Calculated properties

According to DFT (r2SCAN), neutral V_Te (site 2 of 2) in La6Ge2AsTe3 (P-1, #2) (36-atom cell, from the pure elements) has a defect formation energy of 4.54 eV.

At the DFT (PBEsol) level, a (110) film of La2AuCu (about 8 Å thick (on the ordered crystal's own axes), with Hg for the outermost Au) shows a work function of 3.11 eV.

According to DFT-LDA, the TiNbGe(100) surface (I4/mmm, #139) (11.2 Å film) (remark: doubtful: it includes the strain energy of another functional's geometry) has a surface energy of 2.48 J/m2.

At the DFT (r2SCAN) level, Zn substituting for Mo (site 2 of 2) in β-MgMoO4 (C2/m) (1 in 4) (remark: doubtful: the cell isn't fully relaxed) shows a substitution energy of 10.69 eV.

At the PBEsol+U+SOC level, NdNi2P2 (I4/mmm) shows a density of states within about 0.2 eV of the Fermi level of 0.336 states/eV per atom, a largest spin moment on one atom of 2.808 μB and a largest orbital moment on one atom, in size of 2.072 μB.

According to DFT (PBEsol), the (100) surface of TiNb2As (I-4) (10.2 Å film) has a surface energy of 2.35 J/m2.

At the optB88-vdW level, the (001) surface of TaNO (C2/m) (12.8 Å film) shows an electron affinity of 4.45 eV.

According to DFT (r2SCAN), Ga_Ru in modified-fluorite RuO2 (1 in 8) has a density of states within about 0.4 eV of the Fermi level of 0.526 states/eV per atom.

At the DFT (r2SCAN) level, Pb_Co in D019 MoCo3 (P63/mmc, #194) (1 in 18) (remark: doubtful) shows a density of states within about 0.4 eV of the Fermi level of 0.807 states/eV per atom, a spin polarisation near the Fermi level of 6.87 %, a net spin moment of the cell of 9.426 μB and a largest spin moment on one atom of 1.193 μB.

According to DFT-LDA, RbLiBr2 (Immm, #71) has an energy of formation of -1.90 eV/atom.

At the hybrid DFT (HSE06) level, the Mg2CdS3(010) surface (Fdd2, #43) (6.0 Å film) shows a surface energy of 0.55 J/m2.

At the DFT (PBEsol) level, MoPt6Ni5 (Immm, #71) shows an energy of formation of -0.17 eV/atom.

At the DFT (PBEsol) level, a (100)-oriented film of Rh4Ni5 (about 8 Å thick ({110} on the underlying cubic axes), with Fe for the outermost Ni) shows a density of states within about 0.2 eV of the Fermi level of 1.582 states/eV per atom, a spin polarisation near the Fermi level of -15.90 % and a largest spin moment on one atom of 3.086 μB.

According to PET-MAD-S 1.6 (machine-learned potential), Li_Au in ZrAu (P4/mmm, #123) (1 in 16) has a substitution energy of 1.02 eV.

At the GFN1-xTB (tight binding) level, Al_Ge (site 9 of 13) in Ge13Si3 (R3m, #160) (1 in 39) shows a calculated gap between filled and empty levels of 0.000 eV.

At the MACE-MPA-0 (machine-learned potential) level, Hf2RuRh (P4/mmm, #123) shows a bulk modulus of 169 GPa.

At the DFT (r2SCAN) level, CaY2As2 (P4/mbm, #127) shows a volume of 24.5 Å³/atom.

At the DFT (PBEsol) level, the (111) surface of Y2FeGa6 (Fm-3m) (4.9 Å film) shows a work function of 4.10 eV.

According to HISS+SOC, a sheet of HgPH3 (P21/m) (3 layers) has an electron affinity of 2.80 eV.

According to DFT (PBEsol), Mn substituting for Ti in Ti2In5 (P4/mbm) (1 in 8) has a density of states within about 0.4 eV of the Fermi level of 0.673 states/eV per atom, a spin polarisation near the Fermi level of 2.65 %, a net spin moment of the cell of 2.08 μB and a largest spin moment on one atom of 3.416 μB.

According to vdW-DF-cx, the (10-10) surface of Hf2Te3 (R-3) (7.9 Å film) has a work function of 4.38 eV.

According to r²SCAN+SOC, Ag_Rh (next to 12 Nb and 2 Rh) in Nb13Rh3 (Amm2, #38) (1 in 6) (remark: doubtful: it includes the strain energy of another functional's geometry) has a substitution energy of 1.74 eV.

According to DFT (r2SCAN), the (001) surface of RuIrCu (P4/nmm) (10.8 Å film) has a mean distance to the nearest neighbour of 2.552 Å, a distance between the film's outermost nuclei of 8.791 Å and a shortest distance between two atoms of 2.498 Å.

According to SevenNet-0+D3(BJ) (machine-learned potential), the (010) surface of Cs2Cd2OSe2 (C2/m) (6.5 Å film) has a surface energy of 0.39 J/m2.

According to rev-vdW-DF2, Ta_Sr in Sr2Pd3 (C2/c, #15) (1 in 12) (remark: doubtful: it includes the strain energy of another functional's geometry) has a substitution energy of 2.84 eV.

According to DFT (PBEsol), Ag_Ru (site 2 of 3) in Y4Ru3Rh (P4/mmm, #123) (1 in 12) has a substitution energy of -0.67 eV.

According to DFT (r2SCAN), a (100) film of RuRh3 (about 8 Å thick, with Fe for the outermost Ru) has a work function of 4.88 eV.

According to HSE12s, the Zr4SnPN2(11-20) surface (P-6m2, #187) (6.7 Å film) has a work function of 3.44 eV.

According to MACE-MPA-0 (machine-learned potential), the (110) surface of MnNi2Al3 (P4/mmm) (5.9 Å film) has a surface energy of 1.61 J/m2.

At the BEEF-vdW level, Mo3IrPt2 (P2/m) shows a density of states within about 0.4 eV of the Fermi level of 0.623 states/eV per atom.

According to AM05, a neutral Al vacancy in LiAlO2 (I41/amd) (40-atom cell) has a net spin moment of the cell of 3.001 μB and a largest spin moment on one atom of 0.463 μB.

At the DFT (r2SCAN) level, Y6AuAg5 (P2/m, #10) shows a lattice constant a of 5.115 Å, a lattice constant b of 7.231 Å and a lattice constant c of 8.072 Å.